Computed values

| formula | space group | case | method | near-Fermi-level density of states (DOS, window half-width ≈ 0.4 eV) [states/eV per atom] |
|---|---|---|---|---|
| CaPtPdGa2 | I-4m2, No. 119 | Sn substituting for Ga (Sn_Ga), 1 out of 10 | HSE06 | 0.412 |